DFT results

With Stillinger-Weber (force field), we obtain for CdHg3Te4 (space group I-42m) (at 3 GPa) a lowest ω_opt(Γ) (< 0 if imaginary) of 56.40 cm⁻¹.
With HSE06 hybrid DFT, we obtain for TaTiW2 (space group Fm-3m) a density of states within about 0.2 eV of the Fermi energy of 0.923 states/eV per atom and an average Fermi velocity of 6.834 10⁵ m/s.
Calculations on CuSc₃N₂S₂ (space group P4̄m2) (on the lattice of CuIn3N2S2) with r2SCAN meta-GGA (remark: without LO-TO splitting) yield a highest optical phonon frequency at Γ of 552 cm⁻¹.
Calculations on CaFe₂Si₂ (space group I4/mmm) with TPSS yield a total magnetic moment per atom of 0.63 μB per atom.
Calculations on ZnSiP2 (space group P-4m2) with LAK yield a V/N of 19.4 Å^3/atom.
Calculations on KAcSnPbSe₄ (space group I4̄m2) with HSE06 hybrid DFT yield a hole conductivity effective mass (directional harmonic mean) of 0.126 m_0.
With HSE06 hybrid DFT, we obtain for Pb₃S₂I₂ (space group C2/m) a calculated band gap of 2.10 eV.
With DFT-LDA, we obtain for tetragonal potassium azide (space group I4/mcm) a calculated minimum direct band gap of 4.059 eV.